| formula | space group | case | method | result |
|---|---|---|---|---|
| ordered W0.5Mo0.5Se2 | - | 2D sheet, both in-plane lattice constants changed by +2.4% | PBE | ionization potential 5.3 eV |
| intermetallic NaMg14V | P-6m2 | biaxial ε_∥ = +0.8%, (0001) plane | MACE-MPA-0 (machine-learned potential) | energy relative to the unstrained cell 0.662 meV/atom; mean in-plane stress, positive in tension 0.571 GPa |